{"compound": "ferroelectric orthorhombic hafnium(IV) oxide", "system": "H_i–Si_Hf, charge 0, spin 1/2, about C1 symmetry, nucleus: O with 3 Hf at 2.06 to 2.13 Å, 2.78 Å from the atom with the most spin", "method": "HSE06", "remark": "this charge is never the stable one; the electron may be partly the host's own", "smallest-magnitude principal value of the ¹⁷O hyperfine tensor [MHz]": -15.0, "¹⁷O A-tensor eigenvalue of intermediate magnitude [MHz]": -15.0, "largest-magnitude principal value of the ¹⁷O hyperfine tensor [MHz]": -26.5, "core contribution to the ¹⁷O Fermi contact term [MHz]": 2.66}
{"compound": "sapphire (aluminum(III) oxide)", "system": "Mg_Al–Mg_Al, charge -1, spin 1/2, about C1 symmetry, nucleus: O with 4 Al at 1.85 to 1.99 Å, 2.62 Å from the atom with the most spin", "method": "HSE06", "smallest-magnitude principal value of the ¹⁷O hyperfine tensor [MHz]": 3.08, "¹⁷O A-tensor eigenvalue of intermediate magnitude [MHz]": 3.14, "largest-magnitude principal value of the ¹⁷O hyperfine tensor [MHz]": -10.5, "core contribution to the ¹⁷O Fermi contact term [MHz]": 3.46}